First-principles data

We ran r²SCAN on the (010) surface of Ga2SnO4 [Ama2] (ending in half a plane of O over Sn, from the bulk band edges) and found that its electron affinity is 3.63 eV. We ran r²SCAN on the (210) surface of Y3AlC [Pm-3m] (ending in YAl over Y2C) and found that its work function is 3.01 eV. When a Zr_Y center in SrY2S4 [Cmcm] is calculated with DD-RSH-CAM (remark: further charges may be stable), the transition level above valence band (+1/0) is 2.37 eV and the transition level below conduction band (+1/0) is 0.37 eV. When a V_Ge[0] center in Ge2SeS [Pmc2_1] (site 2a at 0 0.11 0, Ge-rich) is calculated with r2SCAN+rVV10, the defect formation energy is 1.41 eV. We ran HSE06 on the (011) surface of SrFeP2O7 [P21/c] (ending in Sr over half a plane of O, Fe and O, from the bulk band edges) and found that its electron affinity is 0.41 eV. We ran r²SCAN on the (010) face of Ba2V2O7 (barium pyrovanadate) [P-1] (O termination above O, O, O and BaO, from the bulk band edges) and found that its ionization energy is 7.35 eV. When Al on Si's site next to interstitial F in α-quartz SiO2 [P3221] is calculated with HSE06 (remark: Al_Si–F_i can rearrange into a lower defect), the net spin moment (charge +1) is 1 μB, the net spin moment (charge -1) is 1 μB and the net spin moment (charge -2) is 0 μB. When a Ni_Cu center in argyrodite Cu8SiSe6 [Pmn2_1] (site 4b at 0.19 0.0 0.21, in the growth that favours it most) is calculated with r2SCAN with HSE06 band edges (remark: further charges may be stable; By its imaginary polar vibration the perfect crystal would distort at 0 K, and these numbers are for the undistorted form), the formation energy with Fermi level in mid gap is 0.62 eV. We ran r2SCAN with HSE06 band edges on a V_O center in Hf3TiO8 [I-42m] (site 8i at 0.21 0.21 0.16) and found that its unpaired electrons (charge +2) is 0.00, its unpaired electrons (charge 0) is 0.00 and its unpaired electrons (charge -1) is 1. We ran HSE06 on the (001) face of matlockite-type lanthanum oxychloride (Cl termination above La, from the bulk band edges) and found that its ionization energy is 8.08 eV. When the (103) face of Sc2Se3 (scandium(III) selenide) [Fddd] (Sc2Se3 termination above Sc2Se3) is calculated with r²SCAN, the tensile surface stress averaged over directions is 0.9 N/m. We ran r2SCAN+rVV10 on the (20-1) face of Zr5Te8 [C2/m] (a half layer of Zr termination above 4 Te) and found that its outer atoms move out from slab middle (Zr) is -0.48 Å.